Computed values

Compound; Space group; Theory; Calculated excess of the least direct gap over the band gap in TASK [eV]
cubic K2SnCl6; Fm-3m; TASK; 0.00